compound; symmetry; system; method; remark; result
Cs2Ca2PAs; P4mm; -; r2SCAN; -; calculated band gap 1.94 eV
Ca4H6BrCl; C2/m; -1.5% strain applied along the [010] axis; SevenNet-0 (machine-learned potential); -; "ΔE vs. the undeformed cell 0.580 meV per atom; σ_uniaxial (tensile > 0) -0.875 GPa"
ZrGeO4; I41/a; +6.75% shear strain between [100] and [001]; r2SCAN; doubtful; electron effective mass m* 0.99 m0
Pd3Ta; Pmmn; -; PET-OMat-S (machine-learned potential); -; B0 209 GPa
TiMo3N4; P2/m; +1.5% biaxial strain in the (001) plane; r2SCAN; -; "density of states within about 0.2 eV of the Fermi energy 0.460 states/eV per atom; ΔE vs. the undeformed cell 8.699 meV per atom; average in-plane stress (tensile positive) 9.358 GPa"
Ge2Te3; P-31m; -; r²SCAN+rVV10; -; V/N 29.5 Å^3/atom
SnTiZrS6; R-3; R-3-ordered, unlike-pair fraction 100%; LDA; doubtful: it includes the strain energy of another functional's geometry; relative energy vs. R3 ordering -0.020 meV per atom
AlLaBaO4; Imma; -; vdW-DF-C09; -; electron effective mass m* 0.57 m0
PtZr3S6Se2; P3m1; -; MACE-MPA-0+D3(BJ) (machine-learned potential); -; V/N 21.9 Å^3/atom
Nd2FeNiO6; P4/mmm; -; PET-OMat-S (machine-learned potential); -; frequency of the lowest Γ-point optical mode (negative values denote imaginary frequencies) -65.03 cm⁻¹
Nb2AuC; P63/mmc; +2% biaxial strain in the (11-20) plane; MACE-MPA-0 (machine-learned potential); -; V/N 15.5 Å^3/atom
Pb3SeTe2; P-3m1; -; r²SCAN+rVV10; -; "mass per unit volume 8.152 g/cm^3; ⟨dNN⟩ 3.167 angstrom; cell parameter a 4.513 angstrom; c lattice constant 11.04 angstrom; average Pb-site bond length (first coordination sphere) 3.181 angstrom"